crystal, space group, theory, result
NbTe4, P4/mcc, r²SCAN+rVV10, "ε″ (interband, 3 eV) 15; ε″ (interband, 5 eV) 8.7"
Ba2AlBiAs, P2_1/m, r²SCAN+rVV10, "ε″ (interband, 0.5 eV) 1.6; ε″ (interband, 0.75 eV) 3.8; ε″ (interband, 1 eV) 7.3; ε″ (interband, 1.25 eV) 7.2; ε″ (interband, 1.5 eV) 5.7; ε″ (interband, 2 eV) 6.0"
Mg6CuZn, I4/mmm, r2SCAN meta-GGA, "ε″ (interband, 0.5 eV) 53; ε″ (interband, 0.75 eV) 45; ε″ (interband, 1 eV) 70; ε″ (interband, 1.25 eV) 31; ε″ (interband, 1.5 eV) 36; ε″ (interband, 2 eV) 14"
CaGa6, P4/mmm, r2SCAN meta-GGA, "ε″ (interband, 3 eV) 23; ε″ (interband, 5 eV) 5.5"